With r2SCAN+rVV10 with HSE06 band edges, we obtain for P3121 GeO2(10-10) on Cm ScAl3N4(010) [wurtzite (11-20)] a valence band step from the substrate to the film of -1.35 eV and a conduction band step from the substrate to the film of -0.962 eV.
Calculations on Fm-3m Al (110) with an Immm Ti3B4 (001) overlayer with r2SCAN+rVV10 yield a work per unit area to separate the interface into two free surfaces of 2.95 J m-2, a minimum interfacial distance of 2.28 Å and a Φ(film) − Φ(substrate) of -0.388 eV.
Calculations on anatase-type TiO2 (001) covered by Sn (100) with r2SCAN+rVV10 yield a separation between the metal and substrate slabs of 1.95 Å.
With r2SCAN+rVV10 with HSE06 band edges, we obtain for the Fm-3m LaMg3 (111)/R-3c AlF3 (0001) interface (remark: this method failed a lab check: a barrier's change between two metals on one substrate) an electron Schottky barrier of 2.36 eV and a hole Schottky barrier of 8.38 eV.
With HSE06+SOC, we obtain for the In0.625Al0.1875Ga0.1875As/In0.4375Al0.375Ga0.1875As heterojunction on a (001) InP substrate a conduction band step from the first layer to the second layer of 0.247 eV, a valence band step from the second layer to the first layer of 0.0967 eV, a calculated energy gap of the first layer of 0.856 eV and a calculated energy gap of the second layer of 1.20 eV.
With r2SCAN+rVV10, we obtain for P63/mmc Al5C3N (0001) with a Pnma SrGd2O4 (100) overlayer a work per unit area to separate the interface into two free surfaces of 1.04 J m-2, a minimum interfacial distance of 1.83 Å and an interface dipole potential step ΔV of -2.16 eV.
With r2SCAN+rVV10, we obtain for C2/m Ga2O3 (100) with a P63mc InN (11-20) overlayer a work per unit area to separate the interface into two free surfaces of 0.903 J m-2, a minimum interfacial distance of 2.05 Å and an interface dipole potential step ΔV of -0.505 eV.
Calculations on R-3 MgPdF6 (0001) with a R-3c Al2O3 (0001) overlayer, coincidence cell 2 with r2SCAN+rVV10 yield a work per unit area to separate the interface into two free surfaces of 1.51 J m-2, a minimum interfacial distance of 1.96 Å and an interface dipole potential step ΔV of -1.68 eV.
Calculations on the interface between Nb and InAs (110) with r2SCAN yield an interface energy of 0.170 J m-2.
With r2SCAN with HSE06 band edges, we obtain for Bi on Ga2AsSb(110) (remark: this method failed a lab check: a barrier's change between two contacts on one III–V crystal; this method failed a lab check: a barrier's change between two nitrides or other such compounds on Si or Ge) an electron Schottky barrier of 0.303 eV and a hole Schottky barrier of 0.109 eV.
Calculations on the ZnSe0.5625S0.4375/Zn0.4375Cd0.5Mg0.0625S0.9375Se0.0625 heterojunction on a (001) GaAs substrate with HSE06+SOC yield a conduction band step from the first layer to the second layer of -0.446 eV, a valence band step from the second layer to the first layer of 0.471 eV, a calculated energy gap of the first layer of 2.54 eV and a calculated energy gap of the second layer of 2.57 eV.
With r2SCAN+rVV10 with HSE06 band edges, we obtain for the P63/mmc Re (10-11)/P3121 GeO2 (10-10) interface, coincidence cell 4 (remark: this method failed a lab check: a barrier's change between two metals on one substrate) an electron Schottky barrier of 1.12 eV and a hole Schottky barrier of 4.32 eV.
With r2SCAN+rVV10, we obtain for Fm-3m ThN (100) with a Fm-3m Al (100) overlayer a work per unit area to separate the interface into two free surfaces of 1.88 J m-2, a minimum interfacial distance of 2.01 Å and a Φ(film) − Φ(substrate) of 1.85 eV.
With r2SCAN+rVV10, we obtain for Fm-3m CaF2 (110) with an I4/mmm NbGa3 (001) overlayer (remark: this method failed a lab check: work of separation) a work per unit area to separate the interface into two free surfaces of 0.500 J m-2.
Calculations on Pm-3m BaZrO3(100) on Fd-3m Ge(100) with r2SCAN+rVV10 with HSE06 band edges yield a valence band step from the substrate to the film of -3.84 eV and a conduction band step from the substrate to the film of 0.171 eV.
Calculations on Fdd2 Ba3P4(010) on R-3m Sr2NI(0001) with r2SCAN+rVV10 with HSE06 band edges yield a valence band step from the substrate to the film of 1.96 eV and a conduction band step from the substrate to the film of 0.235 eV.